First-principles data

K3SbO3 in P2_13 by r2SCAN shifted to the HSE06 gap => static index of refraction (electronic only) 1.75, optical permittivity ε_opt 3.05, RI at 589 nm 1.79, Abbe number Vd 22, direct absorption onset at α = 1 μm⁻¹ 4.41 eV, theoretical absorption onset energy minus bandgap 0.00 eV
La10Bi8O27 in P1 by hybrid DFT (HSE06) => theoretical Eg (direct) 2.22 eV, theoretical band gap including spin-orbit coupling 2.10 eV, theoretical minimum direct band gap with spin-orbit coupling 2.10 eV
YZrRh2 in P4/mmm by DFT (r2SCAN) => principal EFG component Vzz at the Rh site 2.14 ×10²¹ V/m², ηQ(Rh) 0.25
Na2Ni7O14 in P-1 by r2SCAN+U => ΔEf -0.98 eV per atom
HfZrCu6 in R-3 by DFT (r2SCAN) => per-atom electron population of the occupied Hf(5d) states 3.4, band center ε_5d − EF of occupied Hf states -2.92 eV, per-atom electron population of the occupied Zr(4d) states 3.4, band center ε_4d − EF of occupied Zr states -2.82 eV, per-atom electron population of the occupied Cu(3d) states 9.7, band center ε_3d − EF of occupied Cu states -3.66 eV
VSe4Br in C2/c by r2SCAN+rVV10 => V/N 23.9 Å^3/atom
NaCeMoO4 in Imma by r2SCAN+U => valence-band separation Ev1 − Ev2 within the VBM spin channel 0.11 eV
Ni2SbSe2 in P63/mmc by r2SCAN+rVV10 => position of the reflectivity dip 720 nm, reflectance at the dip minimum 46 %
Y3Ge2S in Immm by DFT (r2SCAN) => CIE L* 65, a* 4, b* 5, CIELAB chroma C* 6
ZnBeSe2 in I-42d by DFT (r2SCAN) => energy separation ΔE to the next valence band 0.00 eV
C13H16N4O3 in P-1 by r2SCAN+rVV10 => effective mass of holes at 14° to the a-axis 17 mₑ, valence-band hole effective mass at an angle of 10° to the reciprocal axis c* 28 mₑ
Ta2MoIr in Fm-3m by DFT (r2SCAN) => distance between the nearest tantalum and iridium atoms 2.76 Å, distance between the nearest tantalum and molybdenum atoms 2.76 Å
Zr2FeZn in P4/mmm by DFT (r2SCAN) => Zr 4d PDOS at EF (states/eV/Zr atom) 0.82, Fe 3d PDOS at EF (states/eV/Fe atom) 0.65, Zn 3d PDOS at EF (states/eV/Zn atom) 0.021
Ti3NiAl3Si2 in P-62m by DFT (r2SCAN) => average Ti Bader charge 1.27 e, average Ni Bader charge -3.39 e, average Al Bader charge 1.56 e, average Si Bader charge -2.56 e
La4SnGeO in Cmcm by DFT (r2SCAN) => La 5d PDOS at EF (states/eV/La atom) 0.98, La 4f PDOS at EF (states/eV/La atom) 0.10, Sn 5s PDOS at EF (states/eV/Sn atom) 0.008, Sn 5p PDOS at EF (states/eV/Sn atom) 0.20, Ge 4s PDOS at EF (states/eV/Ge atom) 0.012, Ge 4p PDOS at EF (states/eV/Ge atom) 0.26
C12H18N2O4 in P-1 by r2SCAN+rVV10 => distance between the nearest hydrogen and oxygen atoms 1.07 Å, distance between the nearest carbon and hydrogen atoms 1.09 Å, distance between the nearest hydrogen and nitrogen atoms 1.11 Å, distance between the nearest carbon and oxygen atoms 1.23 Å, distance between the nearest carbon and nitrogen atoms 1.47 Å